Within PBEsol at r2SCAN's lattice, the (B_Al–Y_Al) defect complex in wurtzite aluminium nitride (Cs-symmetric defect, net charge -1) is found to have a shortest B–N bond length at the defect of 1.512 angstrom.